DFT results

rev-vdW-DF2 gives the reaction SiF* → F* + Si* on Si-terminated C54-TiSi2(111) precovered with 8.8 Si per nm² (slab cell with a surface area of 1.36 nm²) a breaking F-Si bond distance at the TS of 2.07 Å, a transition-state imaginary-mode wavenumber with immobile slab atoms, sign dropped of 145 cm-1, a net Bader charge on the adsorbate in the activated complex of -0.57 e and a ZPE(TS) − ZPE(reactant state) of -0.04 eV.